Computed values

[RPBE] diffusion of the interstitial B along the Σ3 (112)[1-10] symmetric tilt grain boundary in CsCl-type RhAl (remark: not checked against measurements): segregation energy from the same defect in bulk RhAl (negative if bound) = -1.99 eV